DFT results

AgCuAl2Te4 (I-4, no. 82) by r2SCAN => ΔHf -0.42 eV/atom
RbMgBO3 (P21/c, no. 14) by r2SCAN => ΔHf -2.60 eV/atom
K16Mo7O29 (Pm, no. 6) by r2SCAN => ΔHf -2.19 eV/atom
LiZn2AlTe4 (I-42m, no. 121) by r2SCAN => ΔHf -0.70 eV/atom
ScTiC (F-43m) by r2SCAN => ΔHf -0.61 eV/atom
LiBaAl3N4 (P42/m, no. 84) by HSEsol => ΔHf -1.26 eV/atom
Sr2ZnP2 (Cmc21) by r²SCAN+rVV10 => ΔHf -1.12 eV/atom
In3As2 (P-3m1, no. 164) by r²SCAN+rVV10 => ΔHf 0.06 eV/atom
Ti3Au2C2 (P-3m1, no. 164) by r2SCAN => ΔHf -0.73 eV/atom
InGaAs2 (I-42d) by r2SCAN => ΔHf -0.41 eV/atom
PbAu7TcSb7F48 (P-1, no. 2) by r²SCAN+rVV10 => ΔHf -2.04 eV/atom
Zr4Mn3Fe3Ni2 (P-6m2, no. 187) by r2SCAN => ΔHf -0.21 eV/atom